Calculated properties

Task: estimate the PET-OMAD-S (machine-learned potential) result for Ag2ScF5 (space group Immm) (6 GPa).
Answer: volume 13.0 Å³/atom